DFT results

Compound; Case; Functional; Average bond length for the stretching mode [Å]
α-cristobalite SiO2(101) with a single-silanol density of 4.9 nm⁻²; "band of the Si-O stretch of OH bonded to Si (mixed with the motion of the slab's own bonds; the lower in wavenumber of 2 such; one mode per cell) at the reacting site before the step Hf-O-H* + SiMe3(NMe2) → Hf-O-SiMe3* + HNMe2 (earlier: HfCl4 binds at O-H and loses Cl as HCl, then H2O replaces the grafted group's Cl with OH, releasing HCl (three times)), in-plane cell area of 1.6 nm²"; rev-vdW-DF2; 1.643